Simulation summary

Task: estimate the TASK result for Sn2TeO6 (space group P-31m, No. 162).
Answer: CBM effective mass 1.64 mₑ

Q: What does MS-B86bl give for CsAsCl6 (space group F-43m, No. 216) (using the CsVCl6 cell parameters)?
A: The calculated lowest direct band-gap energy E_dir is 1.678 eV.

Task: estimate the HSE06 result for ZnRuLaSr3O8 (space group Amm2, No. 38) (+0.8% isotropic strain within the (100) plane).
Answer: calculated Eg 2.44 eV

Task: estimate the rev-vdW-DF2 result for HgPb2S2Br2 (space group C2/m, No. 12) (using the Pb2HgS2I2 cell parameters).
Answer: VRH shear modulus G 3.93 GPa, Young's modulus (Voigt–Reuss–Hill average) 10.54 GPa and Voigt-Reuss-Hill Poisson ratio ν_VRH 0.343

Q: What does PBEsol give for ScAgHfSe4 (space group Imma) (remark: doubtful: the gap is so narrow that the bands may be crossed or inverted)?
A: The calculated Eg is 0.11 eV.

Q: What does rev-vdW-DF2 give for Pt2HfSe6 (space group C2/m, No. 12) (remark: doubtful)?
A: The k at 589 nm is 2.029.

Task: estimate the LDA result for Al2InP3 (space group C2/m, No. 12) (under 1.5 GPa) (remark: doubtful).
Answer: direction-averaged hole mass mh (harmonic mean) 0.323 mₑ

Q: What does PBEsol give for ZnHg2Cd3Te6 (space group Cm, No. 8) (-1.5% isotropic strain within the (001) plane)?
A: The strain energy is 3.540 meV/atom and the mean in-plane stress σ∥ (positive = tensile) is -1.076 GPa.

Task: estimate the r²SCAN result for C6H28N6S6Pb2 (space group P-1, No. 2) (remark: doubtful: the cell isn't fully relaxed).
Answer: lowest q = 0 optical phonon frequency ν_opt (minus sign if imaginary) 31.66 cm⁻¹

Task: estimate the PBEsol result for InCu2BSe4 (space group Aem2, No. 39) (remark: doubtful: it relaxed to a cell whose proportions differ from the given one's by over 8%).
Answer: volume per atom 20.2 Å³/atom

Task: estimate the rev-vdW-DF2 result for AlTa2 (space group I4/mmm, No. 139).
Answer: electronic DOS in a window of about ±0.2 eV centered on the Fermi energy 0.968 states/eV per atom and Fermi velocity averaged over the Fermi surface 3.010 10⁵ m/s

Task: estimate the PBEsol result for BaPdCuGa (space group R3m).
Answer: C33 83.64 GPa, C44 10.46 GPa, Voigt-Reuss-Hill Poisson ratio ν_VRH 0.335, longitudinal sound velocity vl (polycrystalline) 3.513 km s⁻¹, aggregate shear-wave velocity VS 1.750 km s⁻¹ and θD from elastic constants 206.8 K